Simulation summary

Compound & Case & Theory & Remark & Energy of dissociation at 0 K [eV] \\
\hline
the gas-phase dissociation GaMe3(thf)⁻ (in loosely held pieces) → GaMe3⁻ + THF & thf: tetrahydrofuran & ωB97M-V//ωB97X-D3(BJ) & not checked against measurements; the ion is at best metastable; a dipole-bound anion wouldn't show in this basis & 0.26 \\
SeCl⁺ formation via neutral loss of NiPr$_{2}$ from SeCl(NiPr$_{2}$)⁺ in the gas phase & - & ωB97M-V//ωB97X-D3(BJ) & not checked against measurements; the ion is at best metastable & 3.79 \\
the gas-phase dissociation MoCl5(thf)⁺ → MoCl5 + THF⁺ & thf: tetrahydrofuran & ωB97M-V//ωB97X-D3(BJ) & not checked against measurements; far from the other functionals & 1.32 \\
gas-phase dissociation PdCl2(tmeda)⁻ → PdCl2⁻ + tmeda & tmeda: tetramethylethylenediamine & ωB97M-V//ωB97X-D3(BJ) & not checked against measurements & 0.40 \\
gas-phase dissociation Hf(OMe)4(SMe2)⁺ → Hf(OMe)3(SMe2) + OCH3⁺ (rearranged) & - & ωB97M-V//ωB97X-D3(BJ) & not checked against measurements & 4.39 \\
gas-phase dissociation Mg(EtCp)F⁺ → Mg(EtCp)⁺ + F & - & ωB97M-V//ωB97X-D3(BJ) & not checked against measurements & 4.09 \\
the gas-phase dissociation Hf(NMe2)3(SMe)⁺ → Hf(NMe2)2(SMe)⁺ + NMe2 & - & ωB97M-V//ωB97X-D3(BJ) & not checked against measurements & 2.56 \\
gas-phase dissociation MgCp(SiMe3)⁻ → Mg(SiMe3) + Cp⁻ & - & ωB97M-V//ωB97X-D3(BJ) & not checked against measurements; the ion is at best metastable & 1.82 \\